First-principles data

Crystal; Space group; Case; Functional; Remark; Result
Ga4Te2SeS; Pm; -; MACE-MPA-0 (machine-learned potential); -; lowest optical phonon at the zone centre (negative if imaginary) 51.55 cm⁻¹
ZnO; P42/mnm; +2% uniaxial strain along [001]; GGA-PBE; -; lowest optical phonon at the zone centre (negative if imaginary) 50.92 cm⁻¹
ordered AlP0.5As0.5; P-4m2, no. 115; +1.5% shear strain between [100] and [001]; GGA-PBE; -; "lowest optical phonon at the zone centre (negative if imaginary) 121.0 cm⁻¹; mean electronic relative permittivity 8.803; long-wavelength refractive index (mean over directions) 2.967"
RuCo7; P4/mmm; -; SevenNet-l3i5 (machine-learned potential); -; lowest optical phonon at the zone centre (negative if imaginary) 120.1 cm⁻¹
SnPBr; P3m1, no. 156; at 1 GPa; r²SCAN+rVV10; -; lowest optical phonon at the zone centre (negative if imaginary) 26.24 cm⁻¹
VRbCl3; P63/mmc, no. 194; +1.5% biaxial strain in the (0001) plane; GGA-PBE; -; lowest optical phonon at the zone centre (negative if imaginary) 15.81 cm⁻¹
Zn3LaSi2; P6/mmm, no. 191; -; GGA-PBEsol; -; lowest optical phonon at the zone centre (negative if imaginary) 72.91 cm⁻¹
ordered GeS0.5Se0.5; -; ultrathin sheet, +1% uniaxial strain along a shortest lattice vector; CHGNet 0.3.0 (machine-learned potential); doubtful: it relaxed to a cell whose proportions differ from the given one's by over 8%; lowest optical phonon at the zone centre (negative if imaginary) 52.31 cm⁻¹
GaTiLa2O6; R-3, no. 148; -; SevenNet-l3i5 (machine-learned potential); -; lowest optical phonon at the zone centre (negative if imaginary) -52.56 cm⁻¹
cubic perovskite barium titanate; -; -1% biaxial strain in the (001) plane; rigid-ion Morse (force field); -; lowest optical phonon at the zone centre (negative if imaginary) 193.6 cm⁻¹
ZrSe2; P-3m1; +2% uniaxial strain along [1-100], other dimensions held; MACE-MPA-0+D3(BJ) (machine-learned potential); -; lowest optical phonon at the zone centre (negative if imaginary) 122.2 cm⁻¹
niobium phosphide; I41md, no. 109; -; r2SCAN meta-GGA; -; lowest optical phonon at the zone centre (negative if imaginary) 184.0 cm⁻¹
ordered Si0.625Ge0.375; P-43m, no. 215; -; GFN1-xTB (tight binding); -; lowest optical phonon at the zone centre (negative if imaginary) 79.13 cm⁻¹
Mg3Sb2P4; P-43m, no. 215; -; MACE-MPA-0 (machine-learned potential); -; lowest optical phonon at the zone centre (negative if imaginary) 91.16 cm⁻¹
yttrium niobate; Cmmm, no. 65; -; GGA-PBEsol; -; lowest optical phonon at the zone centre (negative if imaginary) -179.7 cm⁻¹
scandium niobate; P21, no. 4; -; MACE-MPA-0 (machine-learned potential); -; lowest optical phonon at the zone centre (negative if imaginary) 109.5 cm⁻¹
WSSe; P-3m1; +1.5% uniaxial strain along [11-20], other dimensions held; PBE+D3(BJ); -; "lowest optical phonon at the zone centre (negative if imaginary) 26.53 cm⁻¹; mean electronic relative permittivity 12.39; long-wavelength refractive index (mean over directions) 3.521"
InBAl2Sb4; Pm, no. 6; -; DFT-LDA; -; lowest optical phonon at the zone centre (negative if imaginary) 30.40 cm⁻¹
ordered ZnS0.5Te0.375Se0.125; P3m1, no. 156; -; PET-OMat-S (machine-learned potential); -; lowest optical phonon at the zone centre (negative if imaginary) 33.39 cm⁻¹
Mg3SbBi; P3m1, no. 156; +1.6% biaxial strain in the (0001) plane; PBE+D3(BJ); -; lowest optical phonon at the zone centre (negative if imaginary) 62.64 cm⁻¹
Sn3Ba3SiGe2; R32, no. 155; -; SevenNet-0 (machine-learned potential); -; lowest optical phonon at the zone centre (negative if imaginary) -45.24 cm⁻¹
Pb3SnSi; R3m, no. 160; -; PET-MAD-S 1.6 (machine-learned potential); -; lowest optical phonon at the zone centre (negative if imaginary) 17.49 cm⁻¹
In2Al2NAs2Sb; Pmm2, no. 25; -; PET-OMAD-S (machine-learned potential); -; lowest optical phonon at the zone centre (negative if imaginary) 46.98 cm⁻¹
PdPtMn2; P4/mmm, no. 123; -; PET-OMat-S (machine-learned potential); not the ground state; lowest optical phonon at the zone centre (negative if imaginary) 108.1 cm⁻¹
Pt2Co3Fe5; P4/mmm, no. 123; -; PET-OMat-S (machine-learned potential); -; lowest optical phonon at the zone centre (negative if imaginary) 50.05 cm⁻¹
In3GaSb2P2; Cmm2; at 4 GPa; PET-OMAD-S (machine-learned potential); -; lowest optical phonon at the zone centre (negative if imaginary) 10.38 cm⁻¹
L21 AlRu2Ta; -; at 15 GPa; PET-OMat-S (machine-learned potential); -; lowest optical phonon at the zone centre (negative if imaginary) 191.8 cm⁻¹
PdCoGeSi; Pmn21; -; PET-OMat-S (machine-learned potential); -; lowest optical phonon at the zone centre (negative if imaginary) 100.8 cm⁻¹
TiO2-II; Pbcn; +1.6% uniaxial strain along [001]; Buckingham (force field); -; lowest optical phonon at the zone centre (negative if imaginary) 228.9 cm⁻¹
molybdenum ditelluride; -; ultrathin sheet; SevenNet-0+D3(BJ) (machine-learned potential); -; lowest optical phonon at the zone centre (negative if imaginary) 81.55 cm⁻¹
NiMn; P-6m2, no. 187; -; MEAM (force field); not the ground state; lowest optical phonon at the zone centre (negative if imaginary) 136.3 cm⁻¹
In2GaBSb4; Pm, no. 6; -; PET-OMat-S (machine-learned potential); -; lowest optical phonon at the zone centre (negative if imaginary) 17.69 cm⁻¹